First-principles data

Crystal, Symmetry, Theory, Remark, Enthalpy of mixing ΔH_mix from the R3 end members Na2YAgI6 and Na2YAgBr6 [meV/atom]
triclinic Na2YAgI5Br, #1, r²SCAN, doubtful: the cell and its end members may not have kept one structure, -4.041